chalcopyrite GaSb0.5As0.5 by r2SCAN+rVV10 -> volumetric mass density 5.51 g/cm3, signed distance to the hull of all other phases (positive above) 17 meV/atom, cohesive energy 3.29 eV atom⁻¹
C9Sc2Ta7Zr2 (R-3m, no. 166) by r2SCAN -> volumetric mass density 10.92 g/cm3, signed distance to the hull of all other phases (positive above) 4 meV/atom, cohesive energy 8.01 eV atom⁻¹, density of states at the Fermi level 0.16 per eV per atom
B8Zr (Cm, no. 8) by r2SCAN -> volumetric mass density 3.98 g/cm3, signed distance to the hull of all other phases (positive above) 111 meV/atom, cohesive energy 6.38 eV atom⁻¹
CTi2 (P42/mnm, no. 136) by r2SCAN -> volumetric mass density 4.54 g/cm3, cohesive energy 6.39 eV atom⁻¹, density of states at the Fermi level 0.624 per eV per atom